MgAgAs-type hafnium nickel tin, temperature: 300, doping: 20
functional: r2SCAN
Fermi surface complexity factor at 300 K for an electron concentration of 10²⁰ cm⁻³: 4.6
n-type power factor anisotropy at 300 K (best-axis peak over worst-axis value at the same doping): 1.0
N$_v$*K* for holes (p = 10²⁰ cm⁻³, T = 300 K): 3.2
p-type PF_best/PF_worst at 300 K and the optimal doping for the best axis: 1.0

RuGa$_3$ (P4$_2$/mnm, No. 136), temperature: 300, doping: 20
functional: r2SCAN
Fermi surface complexity factor at 300 K for an electron concentration of 10²⁰ cm⁻³: 1.8
n-type power factor anisotropy at 300 K (best-axis peak over worst-axis value at the same doping): 1.0
N$_v$*K* for holes (p = 10²⁰ cm⁻³, T = 300 K): 3.5
p-type PF_best/PF_worst at 300 K and the optimal doping for the best axis: 1.7